Simulation summary

cubic HfO2 in Fm-3m
functional: revPBE
remark: doubtful: it includes the strain energy of another functional's geometry
energy relative to the P21/c structure: 101.2 meV/atom